## Y5LiIn4 (P4/mmm), +2.4% [100] uniaxial strain
HSE06 hybrid DFT results
density of states within about 0.2 eV of the Fermi energy: 0.453 states/eV per atom